Calculated properties

r2SCAN meta-GGA gives an As_2O≡Ga• centre near the interface of Al2O3 on Ga-terminated GaAs(001) (0.8 Å into the GaAs from interface 1, the upper cation-terminated (001) face of GaAs against Al2O3, total charge 0, reaction: Ga• + H2O → Ga-OH + H) (remark: one path at one site in one model; the released atom ends up bonded, not free; an end point may not be fully relaxed; the path dips below its start; not checked against measurements) an energy of the initial state with respect to the neutral dangling bond plus free H2O of -0.42 eV.
r2SCAN+rVV10 predicts that a C dangling bond with three Si back bonds near the interface of SiO2 on 4H-SiC{0001} polar faces (0.8 Å into the 4H-SiC from interface 2, the C face, (000-1), of 4H-SiC against SiO2, total charge 0, reaction: C• + H2O → C-OH + H) (remark: one path at one site in one model; not checked against measurements) has an energy of the initial state with respect to the neutral dangling bond plus free H2O of 0.07 eV, an ETS relative to neutral DB + H2O(g) of 2.39 eV and an EFS relative to neutral DB + H2O(g) of 1.69 eV.